DFT results

PBEsol predicts that Cl substituting for Cu at the Σ5 (210)[001] symmetric tilt grain boundary in fcc Cu (one Cl atom per 0.14 nm² of boundary, pulled along its normal at 0 K with the lateral lattice held, 30-site bicrystal 3.6 Å across at its narrowest with boundaries 12 Å apart) (remark: not checked against measurements; the boundary with Cl gave way in part first, so it may depend much on the loading steps) has a change in the ideal tensile strength from the clean boundary's of -29.8 %.